{"formula": "a-InGaO (In:Ga = 1:5)", "case": "O atom (bonded to 3 Ga; 3.85 Å from the defect) at interstitial H (charge -1; as a hydroxyl; nearest metals Ga at 2.3 Å, Ga at 2.6 Å, In at 2.7 Å, Ga at 2.8 Å and Ga at 3.1 Å)", "xc": "HSE06 on r²SCAN geometries", "remark": "such values missed their lab check; a learned potential made the glass; metals trap two of the electrons, and in HSE06 such forms are almost never as stable as charge +1", "nuclear quadrupole coupling constant C_Q of ¹⁷O [MHz]": 5.00}
{"formula": "amorphous In-Ga-Zn oxide (In:Ga:Zn = 2:1:3)", "case": "O atom (bonded to 1 In, 1 Ga and 2 Zn; 3.19 Å from the defect) at an O vacancy holding one H (charge +1; as H on metal; the missing O was bonded to 2 In and 1 Ga; nearest metals In at 2.1 Å, In at 2.3 Å, Ga at 2.7 Å, Zn at 3.0 Å and Ga at 3.2 Å)", "xc": "r2SCAN", "remark": "such values missed their lab check; a learned potential made the glass; includes a lasting rearrangement of the glass", "nuclear quadrupole coupling constant C_Q of ¹⁷O [MHz]": 1.59, "η (EFG)": 0.59}